Computed values

Task: estimate the r2SCAN ΔSCF on r2SCAN+rVV10 geometries result for a surface Si atom (bonded to O and 2 C, and to O of the adsorbate; 1.2 Å below the adsorbate-free surface's top heavy atom) beside reacted HCOOH (turned into C2H5O2 (with CH3 from the slab, on Si)) on amorphous SiO2 with 2.1 OSiMe3 and 2.1 OH per nm² (surface coverage 0.69 nm⁻²) (remark: its lab check passed, but had no case like this; one small patch, and a learned potential made the glass; the surface is metastable, as it has a lower form; other products may be lower).
Answer: Si 2p3/2 XPS binding energy referred to the vacuum level of the surface before adsorption and calibrated to a single measured peak 106.27 eV, binding energy offset of the silicon 2p3/2 photoemission peak from the substrate's own peak -2.11 eV, initial-state term of ΔE_B(Si 2p3/2) relative to the substrate line -1.95 eV and Si 2p3/2 XPS shift due to final-state effects, measured from the substrate's own peak -0.16 eV

Task: estimate the r²SCAN result for an In atom (bonded to 5 O; 3.61 Å from the defect) at interstitial H (charge -1; as H on metal; nearest metals In at 1.9 Å, In at 2.0 Å, In at 3.6 Å, In at 3.7 Å and In at 3.7 Å) in amorphous InGaZnO4 of low density (5.53 g/cm³) (remark: such values missed their lab check, which had only other elements; a learned potential made the glass; usually not the lowest form at this charge).
Answer: ¹¹⁵In nuclear quadrupole coupling constant (C_Q) -217 MHz and asymmetry parameter η of the electric field gradient tensor 0.70